Simulation summary

HSE12s predicts that a HgCd2Te3(010) slab (space group Cmc21) (thickness t = 11.9 Å) has a VBM depth below vacuum of 5.7 eV. DFT-LDA predicts that a freestanding sheet of BiSbSe2Te (space group P21/m) (2-layer slab) has a VBM depth below vacuum of 5.5 eV. DFT-LDA predicts that a Sn4PbSe5(100) slab (space group C2/m) (thickness t = 12.2 Å) (remark: doubtful: the cells may differ in a second way, such as a distortion that only some of them made, so their differences needn't come from the stated change) has a VBM depth below vacuum of 5.2 eV. HSE06 hybrid DFT gives an AlHg2KS4(001) slab (space group I222) (thickness t = 12.7 Å) a VBM depth below vacuum of 6.7 eV. r2SCAN meta-GGA predicts that a Ga3InN2Sb2(010) slab (space group Cm) (thickness t = 7.6 Å) has a VBM depth below vacuum of 5.0 eV. DFT (PBEsol) predicts that a thin film exposing the (11-20) face of LiBr (approx. thickness 8 Å, Cl instead of the outermost Br) has a VBM depth below vacuum of 7.2 eV. SCAN+rVV10 predicts that a freestanding sheet of HfS2Br2 (space group C2/m) (thickness 1 layer) has a VBM depth below vacuum of 6.4 eV. rVV10 gives a sheet of Mn2NiO8 (space group P-3) (3 layers) a VBM depth below vacuum of 7.8 eV. HISS gives a SrHN(110) slab (space group I4mm) (thickness t = 13.2 Å) a VBM depth below vacuum of 3.2 eV. vdW-DF-cx predicts that a Zn2NBr(100) slab (space group Pna21) (thickness t = 6.2 Å) has a VBM depth below vacuum of 5.7 eV. MS0 gives the (010) surface of CdHg4SSe4 (space group Imm2) (8.6 Å film) a VBM depth below vacuum of 5.5 eV. rVV10 gives a sheet of Mo2S3Te (space group Pmc21) (2 layers) (remark: doubtful) a VBM depth below vacuum of 6.0 eV. DFT-LDA gives an Ag2MgGeS4(100) slab (space group I-4) (thickness t = 8.5 Å) a VBM depth below vacuum of 6.2 eV. rVV10 predicts that a thin film exposing the (0001) face of NiBa2F6 (thickness ≈ 9 Å, indices referred to the ordered cell, Pb substituted for the outermost Ba) has a VBM depth below vacuum of 5.7 eV. r2SCAN+SOC predicts that the (100) surface of Ga2AlN2P (space group Imm2) (5.1 Å film) has a VBM depth below vacuum of 5.6 eV. TPSS predicts that a freestanding sheet of PbCN2 (space group Pnma) (thickness 1 layer) has a VBM depth below vacuum of 4.4 eV.